When Cs₂LiBiCl₆ (space group Fm3̄m, no. 225) is calculated with r2SCAN+rVV10, the mass per unit volume is 3.98 g/cm³, the decomposition energy ΔEd (compound minus competing phases) is -13 meV/atom and the cohesive energy (E_coh) is 3.30 eV/atom.
When K₂MgTi₅O₁₂ (space group Amm2, no. 38) is calculated with r2SCAN, the mass per unit volume is 3.32 g/cm³, the decomposition energy ΔEd (compound minus competing phases) is 11 meV/atom and the cohesive energy (E_coh) is 6.18 eV/atom.
We ran PBEsol on Mg3Hf2Zr (space group P-3m1) and found that its mass per unit volume is 6.51 g/cm³ and its N(EF) is 0.62 per eV per atom.
Measurements on MnF3 (C2/c) find a density of 3.701 g/cm³ (monoclinic, VF3 type, powder, 291 K, X-ray diffraction). We ran r2SCAN+U on manganic fluoride (MnF₃) (space group C2/c, no. 15) and found that its mass per unit volume is 3.67 g/cm³ and its decomposition energy ΔEd (compound minus competing phases) is -93 meV/atom.
When Sr₃Cu₂As₂F₂ (space group R3̄m, no. 166) is calculated with r2SCAN, the mass per unit volume is 5.22 g/cm³, the decomposition energy ΔEd (compound minus competing phases) is 36 meV/atom and the cohesive energy (E_coh) is 4.30 eV/atom.
When Bi2Sb2Se3 (space group R-3m) is calculated with r2SCAN, the mass per unit volume is 6.84 g/cm³, the decomposition energy ΔEd (compound minus competing phases) is 6 meV/atom, the cohesive energy (E_coh) is 2.76 eV/atom and the N(EF) is 0.02 per eV per atom.
When Mg₂Pt₃AlGe₃ (space group I4̄m2, no. 119) is calculated with r2SCAN, the mass per unit volume is 8.99 g/cm³, the decomposition energy ΔEd (compound minus competing phases) is 27 meV/atom, the cohesive energy (E_coh) is 4.62 eV/atom and the N(EF) is 0.38 per eV per atom.
Measurements on ZrO2 (phase not stated) find a density of 5.82 g/cm³ (300 K) and a cohesive energy of 7.573 eV per atom (heats of formation). When zirconium(IV) oxide (ZrO₂) (space group Pbcn, no. 60) is calculated with r2SCAN, the mass per unit volume is 5.48 g/cm³, the decomposition energy ΔEd (compound minus competing phases) is 41 meV/atom and the cohesive energy (E_coh) is 7.49 eV/atom.
We ran r2SCAN+rVV10 on Cs2KBiCl6 (space group Fm-3m) and found that its mass per unit volume is 3.43 g/cm³, its decomposition energy ΔEd (compound minus competing phases) is 24 meV/atom and its cohesive energy (E_coh) is 3.23 eV/atom.
In the lab, AlAsO4 (P3121) shows a density of 3.32 g/cm³ (alarsite). When AlAsO4 (space group P3121) is calculated with r2SCAN+rVV10, the mass per unit volume is 3.45 g/cm³, the decomposition energy ΔEd (compound minus competing phases) is 35 meV/atom and the cohesive energy (E_coh) is 5.24 eV/atom.
We ran r2SCAN+rVV10 on RbTl₂BSe₃ (space group P2₁/c, no. 14) and found that its mass per unit volume is 6.15 g/cm³ and its cohesive energy (E_coh) is 3.47 eV/atom.
When silver pertechnetate (AgTcO₄) (space group Pmn2₁, no. 31) is calculated with r2SCAN, the mass per unit volume is 4.89 g/cm³, the decomposition energy ΔEd (compound minus competing phases) is 25 meV/atom and the cohesive energy (E_coh) is 4.62 eV/atom.
In experiments on KLaO2 (α-NaFeO2 type, R-3m), the density is 4.68 g/cm³ (powder, directly measured, not X-ray density). When KLaO2 (space group Fd-3m) is calculated with r2SCAN, the mass per unit volume is 4.74 g/cm³, the decomposition energy ΔEd (compound minus competing phases) is 9 meV/atom and the cohesive energy (E_coh) is 5.47 eV/atom.
When InGeS₃ (space group R3̄, no. 148) is calculated with r2SCAN+rVV10, the mass per unit volume is 4.23 g/cm³, the decomposition energy ΔEd (compound minus competing phases) is -8 meV/atom and the cohesive energy (E_coh) is 3.76 eV/atom.
When Hf₂AsTe₄Br (space group Pm, no. 6) is calculated with rev-vdW-DF2, the mass per unit volume is 7.73 g/cm³ and the N(EF) is 0.272 per eV per atom.
When 3R-LaCuO₂ is calculated with r2SCAN, the mass per unit volume is 5.38 g/cm³, the decomposition energy ΔEd (compound minus competing phases) is 19 meV/atom and the cohesive energy (E_coh) is 5.87 eV/atom.